Calculated properties

## the reaction Ir(MeCp)(chd)* → Ir(cyclo[C(CH2)CHCHCHCH])(chd)* + H* on Ir(211) precovered with 7.7 NH per nm², 1.82 nm² cell, chd: 1,3-cyclohexadiene
rev-vdW-DF2 results
remark: this method missed its lab check on clean surfaces' barriers
apparent activation energy relative to the gas-phase reactant: -0.82 eV

## H2O* → OH* + H* on Cp-precovered Ru(10-15) (1.8 Cp/nm²), supercell area of 1.69 nm²
RPBE//rev-vdW-DF2 results
remark: any barrier to entering the layer is left out
apparent activation energy relative to the gas-phase reactant: 0.53 eV

## Mo((CH3)3CN)2(N(CH3)2)2* → Mo((CH3)3CN)2(N(CH3)2)* + N(CH3)2* on Mo(321) at an O precoverage of 7.8 nm⁻², supercell area of 1.67 nm²
r2SCAN+rVV10//rev-vdW-DF2 results
remark: the same calculation in rev-vdW-DF2 missed its lab check on clean surfaces' barriers; the layer rearranges into a higher form than its reference, and a lower one may exist
apparent activation energy relative to the gas-phase reactant: -2.67 eV
change in transition-state energy from the clean surface, with both energies relative to the gas: 2.52 eV

## CH3CH2I* → C2H5* + I* on Cp-precovered Rh(111) (1.9 Cp/nm²), supercell area of 1.57 nm²
optB88-vdW//rev-vdW-DF2 results
remark: the same calculation in rev-vdW-DF2 missed its lab check on clean surfaces' barriers; any barrier to entering the layer is left out
apparent activation energy relative to the gas-phase reactant: -0.78 eV

## elementary step SiH3N(CH3)2* → N(CH3)2* + SiH3* on CoSi(100) (Co/Si termination) precovered with 2.6 acetylacetonate per nm², 1.56 nm² cell, acac: acetylacetonate
RPBE//rev-vdW-DF2 results
remark: only an estimate, as no saddle converged
apparent activation energy relative to the gas-phase reactant: 1.85 eV

## elementary step SiCl3N(C(CH3)(NCH3))(CH3)* → SiCl3* + Me-amd* on Ni/Si-terminated NiSi(010), axis setting b < a < c, Me-amd: N,N'-dimethylacetamidinate
rev-vdW-DF2 results
remark: this method missed its lab check; the saddle is mainly another motion than the bond's breaking
apparent activation energy relative to the gas-phase reactant: -0.58 eV

## the reaction SiH3N(CH3)2* → SiH2N(CH3)2* + H* on Si-terminated tetragonal MoSi2(112) precovered with 1.8 C6H6 per nm², 1.65 nm² cell
rev-vdW-DF2 results
remark: this method missed its lab check on clean surfaces' barriers; the barrier may be too high, as the path starts above the reactants' lowest state; any barrier to entering the layer is left out
apparent activation energy relative to the gas-phase reactant: -0.10 eV

## the reaction SiHCl3* → SiCl3* + H* on Si-terminated C54-TiSi2(111) precovered with 5.9 I per nm², 1.36 nm² cell
RPBE//rev-vdW-DF2 results
remark: the layer has a lower arrangement that the search missed; the barrier may be too high, as the path starts above the reactants' lowest state; the surface itself rearranges; the layer rearranges into a higher form than its reference, and a lower one may exist
apparent activation energy relative to the gas-phase reactant: 3.00 eV